Computed values

Compound  Theory  Remark  Result
Pm3̄m ruthenium aluminide (111) on I4/mcm thallium indium ditelluride (100)  r²SCAN+rVV10  this method failed a lab check: work of separation  separation work 2.46 J/m^2
nickel monoaluminide (110) on top of diamond-type carbon (001)  r²SCAN+rVV10  this method failed its lab check  ideal work of separation (W_sep) 3.04 J/m^2; adhesion work (no more than twice the surface energy of the metal) 3.04 J/m^2; wetting angle 59 deg